A sheet of PbMnCl2I2 in P2/m (2 layers) was studied in DFT-HSE06 (remark: doubtful: the step to a band edge, which was taken from another method's bands, may not hold here), where its calculated band gap equals 3.51 eV.
Within rSCAN, silicon(111) (15.7 Å film, hydrogen-capped) is found to have a calculated band gap of 1.10 eV. Experiment gives bulk Si (cubic, Fd-3m) a band gap of 1.12 eV (298 K).
Within DFT-HSE06, CdHgTe$_2$(11$\bar{2}$0) in No. 156 (9.2 Å film) is found to have a calculated band gap of 1.82 eV.
Al$_3$As$_6$B$_2$In in No. 1 was studied in HSE06@PBE, where its calculated band gap equals 0.99 eV.
Within DFT-r2SCAN, Ge$_2$Si$_2$TiZr(100) in No. 5 (6.6 Å film) is found to have a calculated band gap of 0.00 eV.
Within DFT-r2SCAN, a sheet of SnGe3O4 is found to have a calculated band gap of 2.76 eV.
gallium phosphide in No. 166 was studied in r²SCAN+D3(BJ), where its calculated band gap equals 1.01 eV. Measurements on GaP (phase not stated) find a band gap of 2.3 eV (rounded value).
Within PBE0, Al$_3$GaSb$_4$ in No. 215 is found to have a calculated band gap of 1.83 eV.